Calculated properties

orthorhombic Cr3C2 (001) grown on orthorhombic BiInO3 (100)
functional: r²SCAN+rVV10
remark: this method failed a lab check: work of separation
work of separation: 2.56 J/m²

rhombohedral RbHoSe2 (0001)/cubic CaSe (100) heterostructure
functional: r²SCAN+rVV10 with HSE06 band edges
remark: 4f levels left out
valence offset (film less substrate): 2.59 eV
conduction offset (film less substrate): 2.31 eV